Calculated properties

We ran r²SCAN on La4Co4Ga (space group C2/m) and found that its K_0 is 54 GPa.
When AgCa6Rh2 (space group No. 71) is calculated with r²SCAN, the d_NN(Rh–Rh) is 2.68 Å, the distance between the nearest calcium and rhodium atoms is 2.82 Å, the distance between the nearest rhodium and silver atoms is 2.98 Å and the distance between the nearest calcium and silver atoms is 3.25 Å.
We ran r2SCAN+rVV10 on CrF4O2 (space group No. 2) and found that its elastic stiffness C45 is -0.8 GPa, its elastic stiffness C46 is 0.7 GPa and its elastic stiffness C56 is -0.8 GPa.
We ran r2SCAN+rVV10 on HfCuBi (space group Pmma) and found that its maximum ρλ over the transport axes is 140 ×10⁻¹⁶ Ω m².
We ran r2SCAN+rVV10 on BaLa4S5 (space group C2/m) and found that its elastic stiffness C46 is -22.8 GPa.
When Ni3Ti2Zn (space group No. 164) is calculated with r²SCAN, the formation energy per atom is -0.39 eV atom⁻¹.
When P3V5 (space group No. 193) is calculated with r²SCAN, the unscreened Drude plasma energy is 2.63 eV, the lowest unscreened intraband plasma energy over electric-field directions is 2.33 eV, the solar absorptance of an opaque sample is 39 %, the daylight transmission at 10 nm thickness is 17 % and the avg. Im ε_inter for λ from 800 to 2500 nm is 51.
When BiCl6CsIn2 (space group No. 146) is calculated with r2SCAN+rVV10, the volume per atom is 33.6 Å³ per atom.
We ran r²SCAN on CrRh3 (space group No. 221) and found that its electron occupation of the 3d subshell per chromium atom is 4.9, its occupied Cr 3d band centre relative to E_F is -2.39 eV, its electron occupation of the 4d subshell per rhodium atom is 8.2 and its occupied Rh 4d band centre relative to E_F is -3.07 eV.
When GeLiRhZr (space group No. 216) is calculated with r²SCAN, the energy above hull (E_hull) is 0.0 meV per atom, the cohesive energy is 4.96 eV atom⁻¹ and the D_calc is 7.54 g/cm^3.
We ran r2SCAN+rVV10 on C12H16ClN5O2S (space group No. 2) and found that its electron occupation of the 2p subshell per carbon atom is 2.7, its centre of gravity of the occupied C 2p states with respect to the top of the valence band is -5.33 eV, its electron occupation of the 1s subshell per hydrogen atom is 0.6, its centre of gravity of the occupied H 1s states with respect to the top of the valence band is -5.94 eV, its electron occupation of the 2p subshell per oxygen atom is 4.7 and its centre of gravity of the occupied O 2p states with respect to the top of the valence band is -3.97 eV.
We ran r²SCAN on CaLaAgAu (space group F-43m) and found that its optical absorption per unit volume of a small spherical particle in water between 400 and 700 nm is 32 μm²/μm³ and its optical absorption per unit volume of a small spherical particle in water between 700 and 1350 nm is 9.1 μm²/μm³.
We ran r²SCAN on Cu4Ga2Sc3 (space group No. 164) and found that its principal EFG component V_zz at the Ga site is -2.71 ×10²¹ V/m², its EFG asymmetry parameter η at the Ga site is 0.00, its Ga quadrupolar coupling magnitude is 11.2 MHz and its highest Ga NQR frequency is 5.60 MHz.
We ran r2SCAN+rVV10 on K2MgSe4Sn (space group No. 121) and found that its volume per atom is 27.5 Å³ per atom.
We ran HSE06 on CrNaSe4V (space group No. 6) and found that its calculated minimum direct energy gap is 0.95 eV.
We ran r²SCAN on Mg6SiSn2 (space group No. 71) and found that its B/G is 1.24, its longitudinal acoustic velocity is 5.72 km/s, its transverse speed of sound is 3.56 km/s, its Debye sound velocity v_D is 3.93 km/s, its T_D is 404 K and its κ_L,min is 0.85 W/(m·K).